| Crystal | Symmetry | Functional | CBM effective mass [mₑ] |
|---|---|---|---|
| C7H5Cl2FN2O3 | P-1 | r2SCAN+rVV10 | 2.50 |
| Rb₃La₂AcSe₆ | C2/m | r2SCAN+rVV10 | 0.62 |
| Ta₂Pt₃Se₈ | Pbam | DFT (r2SCAN) | 0.59 |
| TaHTeSe | R3m | r2SCAN+rVV10 | 0.52 |
| (HNO₃)(XeF₂) | Pnma | r2SCAN+rVV10 | 4.40 |
| Rb₂SrCdBr₆ | P2₁/c | r2SCAN+rVV10 | 0.47 |
| TaO₂Cl | Cmcm | r2SCAN+rVV10 | 0.51 |
| Ca₂Fe(BO₃)₂ | P-1 | r2SCAN+U | 15.00 |